Computed values

Within r²SCAN, the (100) face of Pd2PtGe2 (palladium platinum germanide) [Cmc2_1] (d_slab = 7.6 Å) is found to have a work function Φ of 4.76 eV.

The (010) face of Hf2RuSi2 (hafnium ruthenium silicide) [C2/m] (d_slab = 8.0 Å) was studied in PBEsol, where its work function Φ equals 4.41 eV.

A (110) film of Ru2CoCuAl4 (about 8 Å thick, with Ag for the outermost Al) was studied in r²SCAN (remark: doubtful), where its work function Φ equals 4.46 eV.

Within TPSS, the (110) face of strontium hexaboride [Pm-3m] (d_slab = 5.9 Å) (remark: doubtful) is found to have a work function Φ of 4.74 eV. As measured, SrB6 (Pm-3m) has a work function of 2.67 eV (thermionic emitter).

Within HSE03, the (11-20) face of Ti4CuAl3 intermetallic [R3m] (d_slab = 5.7 Å) (remark: doubtful: the cells may differ in a second way, such as a distortion that only some of them made, so their differences needn't come from the stated change) is found to have a work function Φ of 3.62 eV.

Within HSEsol, the (10-11) face of Au2AgZn4 intermetallic [R-3m] (d_slab = 7.4 Å) is found to have a work function Φ of 4.29 eV.

A sheet of Zr6S3Se8Cl (middle pair) was studied in PBEsol (remark: doubtful), where its work function Φ equals 5.04 eV.

Within vdW-DF-cx, the (110) face of HfZrAg intermetallic [P4/mmm] (d_slab = 9.0 Å) is found to have a work function Φ of 3.89 eV.

Within r2SCAN+SOC, the (100) face of TaNb2Mo5 intermetallic [I4/mmm] (d_slab = 4.5 Å) is found to have a work function Φ of 4.46 eV.

The (100) face of YRu2CP [Cmcm] (d_slab = 7.5 Å) was studied in r2SCAN+SOC, where its work function Φ equals 4.02 eV.

The (10-10) face of Pd6SnSb2 (palladium tin antimonide) [P-62m] (d_slab = 12.9 Å) was studied in PBEsol, where its work function Φ equals 4.68 eV.

Within r²SCAN, the (001) face of Sc3GeTe2 [Fddd] (d_slab = 18.0 Å) is found to have a work function Φ of 3.70 eV.

Within optPBE-vdW, the (101) face of Pt4AgCu5 intermetallic [P4/mmm] (d_slab = 8.1 Å) is found to have a work function Φ of 5.03 eV.

The (001) surface of CeRuSn [C2/m] (9.6 Å film) was studied in HSE06 (remark: doubtful), where its work function Φ equals 4.15 eV.

Within HSEsol, the (0001) face of MoRu2 intermetallic [P6_3/mmc] (d_slab = 6.5 Å) is found to have a work function Φ of 4.38 eV.

Within r²SCAN, the (11-20) surface of Cu2FeAlO4 [P-3m1] (4.2 Å film) (remark: doubtful: the cell's symmetry or starting geometry may have kept it from a lower structure) is found to have a work function Φ of 4.72 eV.

The (010) face of Ag3SF2 [Immm] (d_slab = 7.3 Å) was studied in r²SCAN, where its work function Φ equals 5.17 eV.

The (001) face of Au6Ag2Zn3 intermetallic [C2/m] (d_slab = 10.3 Å) was studied in HSE06, where its work function Φ equals 4.52 eV.

The (010) face of Na2PtS2 (sodium platinum sulfide) [Immm] (d_slab = 16.5 Å) was studied in rev-vdW-DF2, where its work function Φ equals 4.81 eV.

A (110)-oriented film of Pd2AuBi intermetallic (ca. 9 Å thick) was studied in HSE12s, where its work function Φ equals 4.66 eV.

Within rev-vdW-DF2, a (10-10)-oriented film of Ti4Nb3Pt2 intermetallic (approximately 8 Å thick, indexed in the unit cell of the ordered structure) is found to have a work function Φ of 4.06 eV.

The (100) face of scandium nickel borocarbide [I4/mmm] (d_slab = 8.4 Å) was studied in r²SCAN, where its work function Φ equals 4.37 eV.

A (110) film of Ru3PtGeSi3 (about 11 Å thick, with Ga for the outermost Si) was studied in HSE06, where its work function Φ equals 4.78 eV.

The (100) face of Ti6RhCu intermetallic [I4/mmm] (d_slab = 4.3 Å) was studied in r²SCAN, where its work function Φ equals 4.05 eV.